First-principles data

compound & case & method & remark & BE(O 1s) relative to E$_{vac}$ of the surface prior to adsorption (single-line experimental calibration) [eV] & O 1s binding energy shift relative to the substrate peak [eV] & O 1s initial-state shift vs. the substrate line [eV] & final-state term of ΔE$_B$(O 1s) relative to the substrate peak [eV] \\
\hline
hydroxylated ($\bar{1}$11) surface of monoclinic HfO$_2$ with 2.3 terminal and 2.3 bridging OH groups per nm² & O atom (in Br2HHfO; bonded to H and Hf, and to Hf of the surface) of the adsorbed product of the step O-HfBr3* + H2O → O-HfBr2(OH)* + HBr (earlier: HfBr4 binds at O-H and loses Br as HBr), adsorbed at a surface density of 0.76 × 10¹⁴ per cm² & r2SCAN ΔSCF on r2SCAN+rVV10 geometries & its lab check passed, but had no case like this; the product may have lower forms & 536.76 & 1.55 & 0.55 & 1.00 \\
am-SiO$_2$ with a surface OH concentration of 4.1 per nm² & surface O atom (bonded to Si, and to Sn of the adsorbate; accepting an H bond from O; 0.4 Å below the adsorbate-free surface's top heavy atom) beside the adsorbed product of the step O-H* + Sn(NMe2)4 → O-Sn(NMe2)3* + HNMe2, adsorbed at a surface density of 0.69 × 10¹⁴ per cm² & r2SCAN ΔSCF on r2SCAN+rVV10 geometries & its lab check passed, but had no case like this; one small patch, and a learned potential made the glass; the surface is metastable, as it has a lower form; the product may have lower forms & 537.33 & -0.87 & -0.18 & -0.69 \\